Crystal	Case	Method	Remark	Layer-resolved defect-induced band shift vs. EF (cation layer 7) [eV]	Layer-resolved defect-induced band shift vs. EF (cation layer 8) [eV]
IrAl/HfO2/IrAl capacitor (polar Pca2_1 (001) film, (110) electrodes, short-circuited)	8 cation planes thick, CsCl-type IrAl strained to fit the film, abrupt single-domain model, polarization counted from cubic fluorite, polarized from bottom to top, with one O moved from the film's outermost layer into the electrode at the top interface, one per 79 Å², neutral cell, planes counted from the interface that the polarization points away from	r2SCAN+rVV10	not checked against measurements	-0.16	-0.08